- MgZnSe2 [P-4m2], Fe on Mg's site, an ordered alloy: r2SCAN+rVV10 with HSE06 band edges (remark: this method missed its lab check on levels) E$_{ZPL}$ (electron capture, initial charge +1) 1.87 eV, Franck–Condon shift for electron capture at charge +1 0.27 eV, mean phonon energy ħω for electron capture at q = +1 27 meV, lower limit on the Huang–Rhys factor for electron capture by a center of charge +1 10.1, classical electron capture barrier ΔE$_{b}$ (initial charge +1) 2.38 eV, FWHM at 300 K of the luminescence from electron capture by a centre of charge +1 0.29 eV
- luzonite Ga$_{0.75}$Al$_{0.25}$As, aluminum-site phosphorus ($\mathrm{P_{Al}}$), chemically ordered alloy: HSE06 (remark: a charge may not be stable) E$_{ZPL}$ (electron capture, initial charge +2) 0.84 eV, Franck–Condon shift for electron capture at charge +2 0.18 eV, mean phonon energy ħω for electron capture at q = +2 25 meV, lower limit on the Huang–Rhys factor for electron capture by a center of charge +2 7.3, classical electron capture barrier ΔE$_{b}$ (initial charge +2) 0.58 eV, luminescence band maximum for radiative capture of an electron by the defect with charge +2 0.66 eV